According to r²SCAN, ZrTa2N4 (No. 63) has a total magnetic moment per atom of 0.00 μB per atom.

According to r2SCAN+rVV10, HgBeO2 (No. 119) has a total magnetic moment per atom of 0.00 μB per atom.

At the r2SCAN+rVV10 level, MgIn4ON4 (No. 44) shows a total magnetic moment per atom of 0.00 μB per atom.

At the r²SCAN level, Fe7Co8Al (Pm-3m) shows a total magnetic moment per atom of 2.15 μB per atom.